First-principles data

According to DFT (r2SCAN), ZrMnFe (Cmcm) (face: (0 0 1)) has a surface energy γ of the (001) face with its energetically favored termination of 1.60 J/m^2 and a work function of the most stable (001) termination of 3.86 eV.
At the r2SCAN+rVV10 level, Al2CS (I-42d) shows a surface energy γ of the (001) face with its energetically favored termination of 1.403 J/m^2.
At the DFT (r2SCAN) level, stannite Ag2CdGeSe4 shows a surface energy γ of the (001) face with its energetically favored termination of 0.226 J/m^2.
At the r2SCAN+rVV10 level, scheelite-type calcium tungstate shows a surface energy γ of the (001) face with its energetically favored termination of 0.754 J/m^2.
According to DFT (r2SCAN), ZrNiBC (P4/nmm) (face: (0 0 1)) has a surface energy γ of the (001) face with its energetically favored termination of 1.84 J/m^2 and a work function of the most stable (001) termination of 3.69 eV.
At the DFT (r2SCAN) level, LaPdCuGa2 (P4/nmm) (face: (0 0 1)) shows a surface energy γ of the (001) face with its energetically favored termination of 0.79 J/m^2 and a work function of the most stable (001) termination of 2.13 eV.
According to DFT (r2SCAN), BaLaPd2Sb2 (P-3m1) (face: (0 0 1)) has a surface energy γ of the (001) face with its energetically favored termination of 0.77 J/m^2 and a work function of the most stable (001) termination of 2.79 eV.
At the DFT (r2SCAN) level, Y10Pb3Sn3 (P-62m) (face: (0 0 1)) shows a surface energy γ of the (001) face with its energetically favored termination of 0.89 J/m^2.
At the DFT (r2SCAN) level, HfAl4C4 (P-3m1) (face: (0 0 1)) shows a surface energy γ of the (001) face with its energetically favored termination of 1.23 J/m^2 and a work function of the most stable (001) termination of 4.02 eV.
According to DFT (r2SCAN), Hf2TaAlC2 (P63/mmc) (face: (0 0 1)) has a surface energy γ of the (001) face with its energetically favored termination of 1.95 J/m^2 and a work function of the most stable (001) termination of 3.89 eV.
According to DFT (PBEsol), Sc4ZrN4 (I4/m) (face: (0 0 1)) has a surface energy γ of the (001) face with its energetically favored termination of 1.39 J/m^2 and a work function of the most stable (001) termination of 2.72 eV.
At the DFT (r2SCAN) level, Ga4GeSb2Te (I-42m) shows a surface energy γ of the (001) face with its energetically favored termination of 0.55 J/m^2.
According to DFT (r2SCAN), NiSi3P4 (I-42m) has a surface energy γ of the (001) face with its energetically favored termination of 0.563 J/m^2.
At the DFT (r2SCAN) level, Os2B3 (P6_3/mmc) (face: (0 0 1)) shows a surface energy γ of the (001) face with its energetically favored termination of 3.49 J/m^2 and a work function of the most stable (001) termination of 4.61 eV.
According to DFT (r2SCAN), stannite CuZn2InSe4 has a surface energy γ of the (001) face with its energetically favored termination of 0.53 J/m^2.
At the DFT (r2SCAN) level, Ba3Y2O6 (I4/mmm) shows a surface energy γ of the (001) face with its energetically favored termination of 0.666 J/m^2.
At the r2SCAN+rVV10 level, BaAg2GeS4 (I-42m) shows a surface energy γ of the (001) face with its energetically favored termination of 0.499 J/m^2.
According to r2SCAN+rVV10, scheelite-type thorium germanate has a surface energy γ of the (001) face with its energetically favored termination of 1.293 J/m^2.
At the DFT (r2SCAN) level, kotulskite (palladium monotelluride) (P6_3/mmc) (face: (0 0 1)) shows a surface energy γ of the (001) face with its energetically favored termination of 0.24 J/m^2 and a work function of the most stable (001) termination of 4.93 eV.
According to DFT (r2SCAN), Zr2TaB6 (P6/mmm) (face: (0 0 1)) has a surface energy γ of the (001) face with its energetically favored termination of 3.29 J/m^2.
According to r2SCAN+rVV10, CuZn2GaTe4 (I-42m) has a surface energy γ of the (001) face with its energetically favored termination of 0.504 J/m^2.
At the DFT (r2SCAN) level, Sc2InS (P6_3/mmc) (face: (0 0 1)) shows a surface energy γ of the (001) face with its energetically favored termination of 1.25 J/m^2 and a work function of the most stable (001) termination of 4.06 eV.
At the r2SCAN+rVV10 level, chalcopyrite-type BeSiP2 shows a surface energy γ of the (001) face with its energetically favored termination of 1.403 J/m^2.
At the r2SCAN+rVV10 level, Zn3BeO4 (I-42m) shows a surface energy γ of the (001) face with its energetically favored termination of 2.107 J/m^2.
At the r2SCAN+rVV10 level, AgHg2GaS4 (I-42m) shows a surface energy γ of the (001) face with its energetically favored termination of 0.306 J/m^2.
According to r2SCAN+rVV10, scheelite-type zirconium germanate has a surface energy γ of the (001) face with its energetically favored termination of 1.394 J/m^2.
At the r2SCAN+rVV10 level, Ba4GeP4 (P-43n) shows a surface energy γ of the (001) face with its energetically favored termination of 0.545 J/m^2.
At the r2SCAN+rVV10 level, stannite-type CuZn2InS4 shows a surface energy γ of the (001) face with its energetically favored termination of 0.889 J/m^2.
At the r2SCAN+rVV10 level, Sr3N2 (strontium nitride) (Ia-3) shows a surface energy γ of the (001) face with its energetically favored termination of 0.80 J/m^2.
At the DFT (r2SCAN) level, Sc3Bi2Te (I4/mmm) (face: (0 0 1)) shows a surface energy γ of the (001) face with its energetically favored termination of 0.48 J/m^2.
According to DFT (r2SCAN), Zr3NbC4 (R-3m) (face: (0 0 1)) has a surface energy γ of the (001) face with its energetically favored termination of 3.01 J/m^2 and a work function of the most stable (001) termination of 4.47 eV.
According to r2SCAN+rVV10, Ba2Zn3Ga5 (P-4m2) (face: (0 0 1)) has a surface energy γ of the (001) face with its energetically favored termination of 0.48 J/m^2 and a work function of the most stable (001) termination of 2.16 eV.